DFT results

reaction CH3NCH* + O* → CH3NC* + OH* on the Ru(0001) surface by RPBE//rev-vdW-DF2 => E_act vs. separately adsorbed reactants 1.83 eV
reaction CHC* + O* → C2* + OH* on the Mo(110) surface by RPBE//rev-vdW-DF2 => E_act vs. separately adsorbed reactants 1.77 eV